Relaxed structures from a DFT study of Zn at the Σ9 (111)/(-1-15)[1-10] asymmetric tilt grain boundary in fcc Cu

They can include metastable forms and reference structures, such as a clean host or a free molecule. Learned potentials proposed many of the starting structures, and made any amorphous part.

A periodic cell (Cu215Zn), relaxed in r2SCAN with the first 36 atoms held:
216
Lattice="7.5851 0 0 0 13.1378 0 0 6.1468 25.0538" pbc="T T T"
Cu 1.896 10.55 0.314
Cu 4.425 10.55 0.314
Cu 6.953 10.55 0.314
Cu 0.632 3.901 0.611
Cu 3.16 3.901 0.611
Cu 5.689 3.901 0.611
Cu 0.632 8.397 0.719
Cu 3.16 8.397 0.719
Cu 5.689 8.397 0.719
Cu 0.632 12.744 0.746
Cu 3.16 12.744 0.746
Cu 5.689 12.744 0.746
Cu 1.896 1.789 0.836
Cu 4.425 1.789 0.836
Cu 6.953 1.789 0.836
Cu 1.896 6.117 0.781
Cu 4.425 6.117 0.781
Cu 6.953 6.117 0.781
Cu 0.632 15.671 23.063
Cu 3.16 15.671 23.063
Cu 5.689 15.671 23.063
Cu 1.896 9.427 23.231
Cu 4.425 9.427 23.231
Cu 6.953 9.427 23.231
Cu 0.632 18.055 23.549
Cu 3.16 18.055 23.549
Cu 5.689 18.055 23.549
Cu 0.632 11.553 23.761
Cu 3.16 11.553 23.761
Cu 5.689 11.553 23.761
Cu 0.632 7.413 23.896
Cu 3.16 7.413 23.896
Cu 5.689 7.413 23.896
Cu 1.896 13.727 23.872
Cu 4.425 13.727 23.872
Cu 6.953 13.727 23.872
Cu 0.636 9.896 2.625
Cu 3.165 9.896 2.625
Cu 5.693 9.897 2.625
Cu 1.9 12.027 2.742
Cu 4.428 12.028 2.743
Cu 6.957 12.028 2.743
Cu 0.636 1.08 2.835
Cu 3.164 1.08 2.835
Cu 5.693 1.08 2.836
Cu 1.902 3.292 2.789
Cu 4.431 3.292 2.79
Cu 6.959 3.292 2.79
Cu 0.637 5.442 2.807
Cu 3.165 5.442 2.807
Cu 5.693 5.442 2.806
Cu 1.901 7.664 2.762
Cu 4.429 7.664 2.762
Cu 6.957 7.664 2.762
Cu 1.906 9.145 4.749
Cu 4.434 9.146 4.749
Cu 6.963 9.146 4.749
Cu 0.642 6.935 4.819
Cu 3.17 6.935 4.819
Cu 5.699 6.936 4.82
Cu 0.641 11.312 4.784
Cu 3.17 11.312 4.784
Cu 5.698 11.313 4.785
Cu 1.906 13.5 4.843
Cu 4.434 13.502 4.846
Cu 6.962 13.502 4.846
Cu 0.643 2.56 4.867
Cu 3.171 2.56 4.867
Cu 5.7 2.562 4.868
Cu 1.906 4.736 4.882
Cu 4.436 4.738 4.881
Cu 6.961 4.738 4.881
Cu 0.643 8.41 6.836
Cu 3.171 8.41 6.836
Cu 5.7 8.411 6.836
Cu 1.907 10.582 6.848
Cu 4.435 10.583 6.849
Cu 6.963 10.583 6.849
Cu 1.909 1.826 6.922
Cu 4.44 1.832 6.928
Cu 6.964 1.832 6.928
Cu 1.906 6.214 6.896
Cu 4.436 6.215 6.896
Cu 6.962 6.215 6.896
Cu 0.644 12.778 6.86
Cu 3.173 12.777 6.86
Cu 5.701 12.782 6.864
Cu 0.637 4.004 6.961
Cu 3.178 4.004 6.961
Cu 5.701 4.002 6.97
Cu 1.911 7.709 8.917
Cu 4.441 7.71 8.916
Cu 6.967 7.71 8.916
Cu 0.647 9.853 8.934
Cu 3.176 9.853 8.934
Cu 5.704 9.853 8.934
Cu 1.914 12.064 8.872
Cu 4.444 12.063 8.873
Cu 6.968 12.063 8.873
Cu 0.64 5.497 8.954
Cu 3.18 5.497 8.954
Cu 5.703 5.489 8.954
Cu 0.642 14.237 8.963
Cu 3.185 14.237 8.963
Cu 5.706 14.248 8.971
Zn 1.912 3.238 9.118
Cu 4.452 3.244 9.099
Cu 6.958 3.244 9.1
Cu 0.65 7.044 10.946
Cu 3.18 7.044 10.946
Cu 5.708 7.04 10.944
Cu 0.654 11.374 10.87
Cu 3.182 11.374 10.87
Cu 5.71 11.372 10.871
Cu 1.911 4.774 11.004
Cu 4.441 4.758 10.995
Cu 6.966 4.758 10.995
Cu 1.916 13.56 10.973
Cu 4.443 13.555 10.975
Cu 6.973 13.556 10.975
Cu 1.92 9.265 11.132
Cu 4.448 9.262 11.129
Cu 6.977 9.262 11.129
Cu 5.706 15.743 11.429
Cu 0.644 15.754 11.469
Cu 3.183 15.754 11.469
Cu 0.638 5.557 12.904
Cu 3.172 5.557 12.904
Cu 5.698 5.557 12.902
Cu 1.914 11.864 12.865
Cu 4.442 11.864 12.865
Cu 6.971 11.864 12.865
Cu 1.905 7.736 13.022
Cu 4.434 7.737 13.022
Cu 6.961 7.737 13.022
Cu 1.919 14.356 13.239
Cu 4.449 14.357 13.237
Cu 6.973 14.358 13.237
Cu 0.648 9.863 13.574
Cu 3.176 9.863 13.575
Cu 5.704 9.864 13.575
Cu 1.906 3.611 13.724
Cu 4.435 3.61 13.726
Cu 6.961 3.61 13.726
Cu 0.649 12.734 14.726
Cu 3.178 12.734 14.726
Cu 5.706 12.734 14.727
Cu 1.902 6.108 14.879
Cu 4.432 6.108 14.881
Cu 6.958 6.108 14.881
Cu 1.915 8.505 15.333
Cu 4.443 8.505 15.333
Cu 6.972 8.505 15.333
Cu 0.647 15.13 15.277
Cu 3.176 15.13 15.277
Cu 5.704 15.13 15.278
Cu 1.909 10.893 15.774
Cu 4.437 10.893 15.774
Cu 6.966 10.893 15.774
Cu 0.638 4.326 15.948
Cu 3.166 4.326 15.948
Cu 5.694 4.326 15.949
Cu 1.91 13.429 16.719
Cu 4.438 13.429 16.719
Cu 6.966 13.429 16.719
Cu 0.642 6.88 16.839
Cu 3.17 6.88 16.839
Cu 5.698 6.881 16.84
Cu 0.644 9.278 17.364
Cu 3.173 9.278 17.364
Cu 5.701 9.278 17.363
Cu 1.905 15.826 17.365
Cu 4.433 15.826 17.366
Cu 6.962 15.826 17.366
Cu 0.64 11.653 17.904
Cu 3.168 11.653 17.904
Cu 5.696 11.653 17.904
Cu 1.901 5.111 18.013
Cu 4.429 5.111 18.014
Cu 6.958 5.111 18.013
Cu 0.642 14.157 18.765
Cu 3.17 14.157 18.765
Cu 5.698 14.157 18.766
Cu 1.905 7.618 18.885
Cu 4.433 7.618 18.885
Cu 6.962 7.618 18.885
Cu 1.902 9.992 19.428
Cu 4.43 9.992 19.428
Cu 6.958 9.992 19.428
Cu 0.637 16.58 19.414
Cu 3.166 16.58 19.414
Cu 5.694 16.581 19.414
Cu 1.901 12.391 19.946
Cu 4.429 12.391 19.946
Cu 6.958 12.391 19.945
Cu 0.635 5.837 20.057
Cu 3.163 5.837 20.057
Cu 5.692 5.838 20.057
Cu 1.903 14.946 20.832
Cu 4.431 14.946 20.832
Cu 6.96 14.946 20.832
Cu 0.637 8.38 21.022
Cu 3.165 8.38 21.022
Cu 5.694 8.38 21.022
Cu 0.63 10.768 21.457
Cu 3.159 10.768 21.457
Cu 5.687 10.768 21.457
Cu 1.897 17.276 21.505
Cu 4.425 17.277 21.506
Cu 6.954 17.277 21.505
Cu 0.637 13.167 21.899
Cu 3.166 13.168 21.899
Cu 5.694 13.167 21.899
Cu 1.897 6.528 22.046
Cu 4.425 6.528 22.046
Cu 6.954 6.528 22.046

A periodic cell (Cu215Zn), relaxed in r2SCAN with the first 36 atoms held:
216
Lattice="7.5851 0 0 0 13.1378 0 0 6.1468 25.0538" pbc="T T T"
Cu 1.896 10.55 0.314
Cu 4.425 10.55 0.314
Cu 6.953 10.55 0.314
Cu 0.632 3.901 0.611
Cu 3.16 3.901 0.611
Cu 5.689 3.901 0.611
Cu 0.632 8.397 0.719
Cu 3.16 8.397 0.719
Cu 5.689 8.397 0.719
Cu 0.632 12.744 0.746
Cu 3.16 12.744 0.746
Cu 5.689 12.744 0.746
Cu 1.896 1.789 0.836
Cu 4.425 1.789 0.836
Cu 6.953 1.789 0.836
Cu 1.896 6.117 0.781
Cu 4.425 6.117 0.781
Cu 6.953 6.117 0.781
Cu 0.632 15.671 23.063
Cu 3.16 15.671 23.063
Cu 5.689 15.671 23.063
Cu 1.896 9.427 23.231
Cu 4.425 9.427 23.231
Cu 6.953 9.427 23.231
Cu 0.632 18.055 23.549
Cu 3.16 18.055 23.549
Cu 5.689 18.055 23.549
Cu 0.632 11.553 23.761
Cu 3.16 11.553 23.761
Cu 5.689 11.553 23.761
Cu 0.632 7.413 23.896
Cu 3.16 7.413 23.896
Cu 5.689 7.413 23.896
Cu 1.896 13.727 23.872
Cu 4.425 13.727 23.872
Cu 6.953 13.727 23.872
Cu 0.636 9.897 2.623
Cu 3.165 9.897 2.625
Cu 5.693 9.898 2.625
Cu 1.9 12.029 2.744
Cu 4.428 12.029 2.745
Cu 6.956 12.029 2.744
Cu 0.636 1.079 2.836
Cu 3.165 1.08 2.836
Cu 5.693 1.08 2.836
Cu 1.902 3.292 2.789
Cu 4.431 3.293 2.788
Cu 6.959 3.292 2.789
Cu 0.636 5.441 2.807
Cu 3.165 5.442 2.806
Cu 5.693 5.442 2.807
Cu 1.9 7.664 2.762
Cu 4.429 7.664 2.762
Cu 6.957 7.664 2.762
Cu 1.907 9.146 4.749
Cu 6.963 9.146 4.749
Cu 0.642 6.934 4.819
Cu 3.17 6.936 4.819
Cu 5.699 6.936 4.819
Cu 4.435 9.148 4.75
Cu 0.642 11.309 4.782
Cu 3.17 11.314 4.788
Cu 5.698 11.313 4.788
Cu 1.906 13.501 4.847
Cu 4.434 13.502 4.849
Cu 6.962 13.5 4.847
Cu 0.643 2.559 4.866
Cu 3.173 2.561 4.865
Cu 5.698 2.561 4.865
Cu 1.906 4.736 4.882
Cu 4.434 4.737 4.881
Cu 6.963 4.736 4.882
Cu 0.644 8.408 6.834
Cu 3.172 8.41 6.835
Cu 5.7 8.41 6.835
Cu 1.915 1.834 6.921
Cu 4.437 1.833 6.931
Cu 6.96 1.834 6.922
Cu 1.906 6.212 6.896
Cu 4.435 6.214 6.895
Cu 6.963 6.212 6.896
Cu 1.908 10.582 6.85
Cu 4.436 10.585 6.853
Cu 6.964 10.582 6.85
Cu 0.644 12.77 6.859
Cu 3.175 12.781 6.869
Cu 5.699 12.781 6.87
Cu 0.643 4.001 6.965
Cu 3.173 4.003 6.964
Cu 5.698 4.003 6.965
Cu 1.912 7.704 8.913
Cu 4.44 7.704 8.913
Cu 6.969 7.704 8.913
Cu 0.647 9.849 8.932
Cu 3.177 9.848 8.934
Cu 5.703 9.849 8.934
Cu 1.92 12.054 8.883
Cu 4.442 12.063 8.885
Cu 6.965 12.054 8.883
Cu 0.646 5.487 8.953
Cu 3.176 5.488 8.951
Cu 5.701 5.489 8.951
Zn 0.649 14.26 8.988
Cu 3.185 14.255 8.979
Cu 5.697 14.255 8.979
Cu 1.921 3.263 9.089
Cu 4.44 3.251 9.089
Cu 6.959 3.263 9.088
Cu 0.652 7.031 10.941
Cu 3.18 7.029 10.94
Cu 5.709 7.029 10.94
Cu 0.654 11.357 10.885
Cu 3.184 11.353 10.886
Cu 5.709 11.353 10.886
Cu 4.441 4.749 10.99
Cu 1.912 4.752 10.991
Cu 6.969 4.752 10.991
Cu 1.925 13.537 10.994
Cu 4.442 13.539 10.98
Cu 6.961 13.537 10.995
Cu 1.92 9.246 11.121
Cu 4.449 9.242 11.121
Cu 6.978 9.246 11.121
Cu 3.179 15.739 11.428
Cu 5.706 15.739 11.428
Cu 0.65 15.748 11.453
Cu 0.641 5.548 12.896
Cu 3.171 5.547 12.896
Cu 5.698 5.548 12.896
Cu 1.914 11.861 12.882
Cu 4.443 11.864 12.881
Cu 6.972 11.861 12.882
Cu 1.906 7.725 13.016
Cu 4.434 7.725 13.016
Cu 6.962 7.725 13.016
Cu 1.92 14.362 13.241
Cu 4.449 14.361 13.234
Cu 6.977 14.361 13.242
Cu 0.649 9.851 13.559
Cu 3.177 9.852 13.557
Cu 5.705 9.852 13.557
Cu 1.907 3.61 13.73
Cu 4.435 3.609 13.728
Cu 6.963 3.61 13.73
Cu 0.651 12.743 14.736
Cu 3.179 12.743 14.734
Cu 5.707 12.743 14.734
Cu 1.903 6.104 14.874
Cu 4.431 6.104 14.874
Cu 6.959 6.104 14.874
Cu 1.916 8.503 15.325
Cu 4.443 8.503 15.325
Cu 6.972 8.502 15.325
Cu 0.648 15.134 15.283
Cu 3.177 15.134 15.281
Cu 5.704 15.134 15.281
Cu 1.91 10.891 15.763
Cu 4.438 10.892 15.764
Cu 6.966 10.891 15.763
Cu 0.638 4.329 15.953
Cu 3.166 4.329 15.953
Cu 5.694 4.329 15.953
Cu 1.911 13.433 16.725
Cu 4.439 13.432 16.725
Cu 6.967 13.433 16.725
Cu 0.642 6.879 16.833
Cu 3.171 6.879 16.834
Cu 5.698 6.879 16.833
Cu 0.645 9.278 17.356
Cu 3.173 9.278 17.356
Cu 5.701 9.278 17.356
Cu 1.906 15.829 17.37
Cu 4.434 15.828 17.37
Cu 6.962 15.829 17.37
Cu 0.64 11.652 17.898
Cu 3.168 11.652 17.899
Cu 5.697 11.652 17.899
Cu 1.901 5.114 18.016
Cu 4.43 5.114 18.016
Cu 6.958 5.114 18.016
Cu 0.642 14.159 18.77
Cu 3.17 14.159 18.77
Cu 5.699 14.159 18.77
Cu 1.905 7.619 18.88
Cu 4.433 7.619 18.88
Cu 6.962 7.619 18.879
Cu 1.902 9.991 19.424
Cu 4.431 9.992 19.423
Cu 6.959 9.991 19.423
Cu 0.637 16.583 19.417
Cu 3.166 16.583 19.417
Cu 5.694 16.583 19.417
Cu 1.901 12.389 19.943
Cu 4.43 12.389 19.943
Cu 6.958 12.389 19.943
Cu 0.635 5.841 20.058
Cu 3.163 5.841 20.058
Cu 5.692 5.841 20.058
Cu 1.903 14.947 20.835
Cu 4.432 14.947 20.835
Cu 6.96 14.947 20.835
Cu 0.637 8.38 21.017
Cu 3.165 8.38 21.018
Cu 5.694 8.38 21.018
Cu 0.631 10.767 21.455
Cu 3.16 10.767 21.455
Cu 5.688 10.767 21.455
Cu 1.897 17.278 21.506
Cu 4.425 17.278 21.506
Cu 6.954 17.278 21.506
Cu 0.637 13.166 21.898
Cu 3.166 13.166 21.898
Cu 5.694 13.166 21.898
Cu 1.897 6.53 22.047
Cu 4.425 6.53 22.047
Cu 6.954 6.53 22.047

A slab (Cu215Zn), relaxed in r2SCAN with the first 36 atoms held:
216
Lattice="7.5851 0 0 0 13.1378 0 0 0 36.36" pbc="T T F"
Cu 0.634 2.524 16.839
Cu 3.162 2.524 16.839
Cu 5.69 2.524 16.839
Cu 1.898 9.424 17.022
Cu 4.426 9.424 17.022
Cu 6.955 9.424 17.022
Cu 0.634 4.901 17.358
Cu 3.162 4.901 17.358
Cu 5.69 4.901 17.358
Cu 0.634 11.555 17.568
Cu 3.162 11.555 17.568
Cu 5.69 11.555 17.568
Cu 1.898 0.599 17.704
Cu 4.426 0.599 17.704
Cu 6.955 0.599 17.704
Cu 0.634 7.413 17.713
Cu 3.162 7.413 17.713
Cu 5.69 7.413 17.713
Cu 1.898 3.541 19.184
Cu 4.426 3.541 19.184
Cu 6.955 3.541 19.184
Cu 0.634 10.026 19.457
Cu 3.162 10.026 19.457
Cu 5.69 10.026 19.457
Cu 0.634 1.389 19.61
Cu 3.162 1.389 19.61
Cu 5.69 1.389 19.61
Cu 0.634 5.734 19.612
Cu 3.162 5.734 19.612
Cu 5.69 5.734 19.612
Cu 1.898 12.249 19.642
Cu 4.426 12.249 19.642
Cu 6.955 12.249 19.642
Cu 1.898 7.91 19.709
Cu 4.426 7.91 19.709
Cu 6.955 7.91 19.709
Zn 1.918 11.884 6.412
Cu 0.65 5.726 6.536
Cu 3.179 5.726 6.535
Cu 5.707 5.723 6.536
Cu 4.451 11.897 6.498
Cu 6.968 11.897 6.498
Cu 1.911 7.928 6.803
Cu 4.442 7.927 6.802
Cu 6.965 7.927 6.802
Cu 1.921 1.272 7.05
Cu 4.451 1.259 7.045
Cu 6.973 1.259 7.045
Cu 1.913 3.778 7.617
Cu 4.441 3.771 7.613
Cu 6.97 3.771 7.614
Cu 0.65 10.039 7.565
Cu 3.186 10.039 7.565
Cu 5.71 10.047 7.572
Cu 0.65 12.712 8.393
Cu 3.183 12.711 8.393
Cu 5.709 12.706 8.399
Cu 1.915 6.167 8.546
Cu 4.443 6.164 8.546
Cu 6.971 6.164 8.545
Cu 0.649 2.054 9.016
Cu 3.18 2.054 9.016
Cu 5.707 2.051 9.017
Cu 1.918 8.557 9.154
Cu 4.446 8.554 9.154
Cu 6.974 8.554 9.154
Cu 1.913 10.967 9.684
Cu 4.439 10.965 9.681
Cu 6.973 10.965 9.681
Cu 0.648 4.42 9.779
Cu 3.176 4.42 9.779
Cu 5.704 4.419 9.777
Cu 1.912 0.306 10.423
Cu 4.443 0.308 10.433
Cu 6.966 0.308 10.433
Cu 0.649 6.887 10.575
Cu 3.177 6.887 10.575
Cu 5.706 6.886 10.574
Cu 1.909 2.714 11.118
Cu 4.437 2.714 11.118
Cu 6.966 2.715 11.118
Cu 0.646 9.299 11.184
Cu 3.175 9.299 11.183
Cu 5.703 9.299 11.181
Cu 5.699 11.706 11.747
Cu 1.907 5.149 11.836
Cu 4.435 5.148 11.835
Cu 6.963 5.148 11.835
Cu 0.642 11.706 11.754
Cu 3.17 11.706 11.753
Cu 0.642 1.03 12.508
Cu 3.169 1.03 12.508
Cu 5.698 1.033 12.514
Cu 1.908 7.622 12.657
Cu 4.437 7.623 12.657
Cu 6.964 7.622 12.656
Cu 0.64 3.452 13.187
Cu 3.169 3.453 13.187
Cu 5.697 3.453 13.187
Cu 1.903 10.012 13.232
Cu 4.433 10.012 13.233
Cu 6.959 10.012 13.233
Cu 1.901 12.433 13.776
Cu 4.431 12.432 13.774
Cu 6.957 12.432 13.774
Cu 0.639 5.857 13.873
Cu 3.168 5.858 13.873
Cu 5.696 5.857 13.873
Cu 1.903 1.811 14.594
Cu 4.431 1.812 14.596
Cu 6.961 1.812 14.596
Cu 0.64 8.385 14.807
Cu 3.169 8.386 14.807
Cu 5.697 8.385 14.81
Cu 1.901 4.142 15.295
Cu 4.429 4.142 15.295
Cu 6.957 4.142 15.295
Cu 0.632 10.785 15.258
Cu 3.16 10.785 15.258
Cu 5.689 10.785 15.26
Cu 0.637 0.058 15.726
Cu 3.166 0.058 15.726
Cu 5.694 0.059 15.727
Cu 1.901 6.535 15.862
Cu 4.428 6.535 15.862
Cu 6.957 6.535 15.862
Cu 0.639 2.892 21.511
Cu 3.168 2.892 21.511
Cu 5.696 2.892 21.51
Cu 1.903 0.659 21.645
Cu 4.432 0.658 21.645
Cu 6.96 0.659 21.645
Cu 1.903 5.022 21.62
Cu 4.431 5.022 21.62
Cu 6.96 5.022 21.62
Cu 1.905 9.426 21.642
Cu 4.433 9.426 21.642
Cu 6.961 9.426 21.642
Cu 0.639 7.206 21.716
Cu 3.167 7.206 21.716
Cu 5.696 7.206 21.716
Cu 0.64 11.579 21.663
Cu 3.168 11.579 21.663
Cu 5.697 11.579 21.662
Cu 1.913 2.145 23.637
Cu 4.442 2.145 23.636
Cu 6.97 2.145 23.636
Cu 0.647 4.311 23.67
Cu 3.176 4.311 23.67
Cu 5.704 4.311 23.67
Cu 1.911 6.49 23.738
Cu 4.439 6.49 23.738
Cu 6.967 6.49 23.738
Cu 0.648 8.694 23.722
Cu 3.176 8.695 23.722
Cu 5.705 8.694 23.722
Cu 1.911 10.879 23.722
Cu 4.44 10.879 23.722
Cu 6.968 10.879 23.722
Cu 0.647 13.074 23.698
Cu 3.176 13.074 23.698
Cu 5.704 13.074 23.697
Cu 0.647 1.408 25.726
Cu 3.176 1.408 25.726
Cu 5.704 1.408 25.726
Cu 1.911 3.589 25.737
Cu 4.44 3.589 25.737
Cu 6.968 3.589 25.737
Cu 0.647 5.768 25.781
Cu 3.176 5.768 25.781
Cu 5.704 5.768 25.781
Cu 1.912 7.963 25.786
Cu 4.44 7.963 25.786
Cu 6.968 7.963 25.786
Cu 0.647 10.155 25.783
Cu 3.175 10.155 25.783
Cu 5.704 10.155 25.783
Cu 1.911 12.35 25.767
Cu 4.439 12.35 25.767
Cu 6.967 12.35 25.767
Cu 1.921 0.683 27.8
Cu 4.45 0.683 27.8
Cu 6.978 0.683 27.8
Cu 0.656 2.867 27.798
Cu 3.184 2.867 27.798
Cu 5.713 2.867 27.798
Cu 1.92 5.049 27.828
Cu 4.449 5.049 27.827
Cu 6.977 5.049 27.828
Cu 0.657 7.24 27.84
Cu 3.185 7.24 27.84
Cu 5.714 7.24 27.84
Cu 1.92 9.432 27.84
Cu 4.449 9.432 27.84
Cu 6.977 9.432 27.84
Cu 0.656 11.625 27.826
Cu 3.185 11.625 27.826
Cu 5.713 11.625 27.826
Cu 1.925 2.14 29.845
Cu 4.453 2.14 29.845
Cu 6.982 2.14 29.845
Cu 0.66 4.322 29.863
Cu 3.188 4.322 29.863
Cu 5.717 4.322 29.863
Cu 1.925 6.512 29.879
Cu 4.453 6.512 29.879
Cu 6.982 6.512 29.88
Cu 0.66 8.705 29.882
Cu 3.189 8.705 29.882
Cu 5.717 8.705 29.882
Cu 1.925 10.9 29.872
Cu 4.453 10.9 29.872
Cu 6.982 10.9 29.872
Cu 0.661 13.093 29.851
Cu 3.189 13.093 29.851
Cu 5.718 13.093 29.851

A slab (Cu215Zn), relaxed in r2SCAN with the first 36 atoms held:
216
Lattice="7.5851 0 0 0 13.1378 0 0 0 36.36" pbc="T T F"
Cu 0.634 2.524 16.839
Cu 3.162 2.524 16.839
Cu 5.69 2.524 16.839
Cu 1.898 9.424 17.022
Cu 4.426 9.424 17.022
Cu 6.955 9.424 17.022
Cu 0.634 4.901 17.358
Cu 3.162 4.901 17.358
Cu 5.69 4.901 17.358
Cu 0.634 11.555 17.568
Cu 3.162 11.555 17.568
Cu 5.69 11.555 17.568
Cu 1.898 0.599 17.704
Cu 4.426 0.599 17.704
Cu 6.955 0.599 17.704
Cu 0.634 7.413 17.713
Cu 3.162 7.413 17.713
Cu 5.69 7.413 17.713
Cu 1.898 3.541 19.184
Cu 4.426 3.541 19.184
Cu 6.955 3.541 19.184
Cu 0.634 10.026 19.457
Cu 3.162 10.026 19.457
Cu 5.69 10.026 19.457
Cu 0.634 1.389 19.61
Cu 3.162 1.389 19.61
Cu 5.69 1.389 19.61
Cu 0.634 5.734 19.612
Cu 3.162 5.734 19.612
Cu 5.69 5.734 19.612
Cu 1.898 12.249 19.642
Cu 4.426 12.249 19.642
Cu 6.955 12.249 19.642
Cu 1.898 7.91 19.709
Cu 4.426 7.91 19.709
Cu 6.955 7.91 19.709
Cu 0.649 5.727 6.529
Cu 3.182 5.727 6.529
Cu 5.708 5.726 6.532
Cu 1.918 11.909 6.491
Cu 4.448 11.909 6.492
Cu 6.973 11.908 6.492
Zn 1.913 7.978 6.693
Cu 4.455 7.936 6.798
Cu 6.957 7.936 6.798
Cu 1.919 1.257 7.045
Cu 4.448 1.258 7.045
Cu 6.976 1.257 7.046
Cu 1.915 3.769 7.612
Cu 4.442 3.772 7.614
Cu 6.972 3.772 7.614
Cu 0.65 10.066 7.572
Cu 3.188 10.065 7.571
Cu 5.711 10.06 7.571
Cu 0.652 12.704 8.393
Cu 3.18 12.705 8.393
Cu 5.709 12.706 8.395
Cu 1.916 6.154 8.546
Cu 4.446 6.162 8.545
Cu 6.97 6.162 8.546
Cu 0.651 2.048 9.014
Cu 3.179 2.049 9.014
Cu 5.708 2.052 9.014
Cu 1.919 8.557 9.152
Cu 4.449 8.557 9.153
Cu 6.974 8.558 9.153
Cu 1.914 10.966 9.688
Cu 4.442 10.966 9.688
Cu 6.971 10.966 9.688
Cu 0.646 4.414 9.777
Cu 3.18 4.414 9.777
Cu 5.705 4.416 9.78
Cu 1.913 0.306 10.429
Cu 4.441 0.305 10.429
Cu 6.97 0.306 10.429
Cu 0.651 6.888 10.566
Cu 3.178 6.888 10.566
Cu 5.707 6.887 10.575
Cu 1.91 2.714 11.116
Cu 4.438 2.712 11.118
Cu 6.967 2.712 11.117
Cu 0.646 9.299 11.184
Cu 3.178 9.299 11.184
Cu 5.704 9.298 11.186
Cu 1.907 5.149 11.832
Cu 4.434 5.149 11.833
Cu 6.966 5.149 11.833
Cu 0.643 11.707 11.753
Cu 3.171 11.707 11.753
Cu 5.699 11.706 11.752
Cu 0.643 1.031 12.51
Cu 3.17 1.032 12.51
Cu 5.699 1.031 12.509
Cu 1.909 7.621 12.652
Cu 4.436 7.621 12.655
Cu 6.967 7.622 12.655
Cu 0.642 3.452 13.186
Cu 3.169 3.452 13.186
Cu 5.698 3.453 13.184
Cu 1.904 10.011 13.232
Cu 4.433 10.012 13.235
Cu 6.96 10.012 13.235
Cu 1.902 12.433 13.776
Cu 4.431 12.433 13.775
Cu 6.959 12.433 13.774
Cu 0.64 5.857 13.872
Cu 3.168 5.857 13.872
Cu 5.697 5.857 13.871
Cu 1.904 1.812 14.597
Cu 4.433 1.812 14.595
Cu 6.96 1.812 14.595
Cu 0.64 8.384 14.806
Cu 3.168 8.384 14.806
Cu 5.697 8.384 14.805
Cu 1.901 4.142 15.294
Cu 4.43 4.142 15.293
Cu 6.958 4.142 15.294
Cu 0.633 10.785 15.259
Cu 3.161 10.785 15.259
Cu 5.689 10.786 15.26
Cu 0.637 0.059 15.726
Cu 3.167 0.059 15.726
Cu 5.695 0.059 15.726
Cu 1.901 6.535 15.862
Cu 4.429 6.535 15.862
Cu 6.957 6.534 15.862
Cu 0.64 2.893 21.511
Cu 3.168 2.892 21.511
Cu 5.696 2.893 21.511
Cu 1.903 0.659 21.645
Cu 4.432 0.659 21.645
Cu 6.96 0.659 21.645
Cu 1.903 5.022 21.621
Cu 4.432 5.022 21.62
Cu 6.96 5.022 21.62
Cu 1.905 9.426 21.642
Cu 4.433 9.426 21.642
Cu 6.961 9.426 21.642
Cu 0.639 7.207 21.716
Cu 3.168 7.207 21.716
Cu 5.696 7.207 21.716
Cu 0.639 11.579 21.663
Cu 3.168 11.579 21.663
Cu 5.696 11.579 21.663
Cu 1.913 2.146 23.637
Cu 4.442 2.146 23.637
Cu 6.97 2.146 23.637
Cu 0.647 4.311 23.671
Cu 3.176 4.312 23.671
Cu 5.704 4.312 23.671
Cu 1.911 6.49 23.739
Cu 4.439 6.49 23.739
Cu 6.967 6.49 23.739
Cu 0.648 8.695 23.722
Cu 3.176 8.695 23.722
Cu 5.705 8.695 23.722
Cu 1.911 10.88 23.722
Cu 4.44 10.88 23.722
Cu 6.968 10.88 23.722
Cu 0.648 13.075 23.698
Cu 3.176 13.075 23.698
Cu 5.705 13.075 23.698
Cu 0.648 1.408 25.727
Cu 3.176 1.408 25.727
Cu 5.705 1.408 25.727
Cu 1.912 3.59 25.738
Cu 4.44 3.59 25.738
Cu 6.968 3.59 25.738
Cu 0.647 5.769 25.782
Cu 3.176 5.769 25.782
Cu 5.704 5.769 25.782
Cu 1.912 7.963 25.786
Cu 4.44 7.963 25.786
Cu 6.968 7.963 25.786
Cu 0.647 10.155 25.783
Cu 3.175 10.155 25.783
Cu 5.704 10.155 25.783
Cu 1.911 12.35 25.767
Cu 4.44 12.35 25.768
Cu 6.968 12.35 25.768
Cu 1.921 0.684 27.8
Cu 4.45 0.684 27.801
Cu 6.978 0.684 27.801
Cu 0.656 2.868 27.799
Cu 3.185 2.868 27.799
Cu 5.713 2.868 27.799
Cu 1.921 5.05 27.828
Cu 4.449 5.05 27.828
Cu 6.977 5.05 27.828
Cu 0.657 7.241 27.841
Cu 3.186 7.241 27.841
Cu 5.714 7.241 27.841
Cu 1.921 9.432 27.84
Cu 4.449 9.432 27.84
Cu 6.977 9.432 27.84
Cu 0.657 11.625 27.827
Cu 3.185 11.625 27.827
Cu 5.713 11.625 27.827
Cu 1.925 2.141 29.845
Cu 4.454 2.14 29.846
Cu 6.982 2.141 29.846
Cu 0.66 4.323 29.863
Cu 3.189 4.323 29.863
Cu 5.717 4.323 29.863
Cu 1.925 6.513 29.88
Cu 4.454 6.513 29.88
Cu 6.982 6.513 29.88
Cu 0.661 8.706 29.882
Cu 3.189 8.706 29.882
Cu 5.717 8.706 29.882
Cu 1.925 10.9 29.872
Cu 4.454 10.9 29.872
Cu 6.982 10.9 29.872
Cu 0.662 13.093 29.851
Cu 3.19 13.093 29.851
Cu 5.718 13.093 29.851
